First-principles data

* gaseous FeCl2(CO)3, name: tricarbonyldichloroiron: ωB97X-D3(BJ) (remark: a ground state's spin is unsure) maximum C-Fe-Cl angle 103 deg, θ(Cl–Fe–Cl) 154 deg